According to r²SCAN, HfO2: polar orthorhombic HfO2 with 3 Si and 1 H added, and 3 Hf removed, in charge state −1, structure 1d07c7 has an E − E_start of -1.94 eV.
According to PBEsol, Si: the Si(001) surface with 1 Cl, 1 P and 4 H added, structure f27fd7 has an E − E_start of -1.12 eV.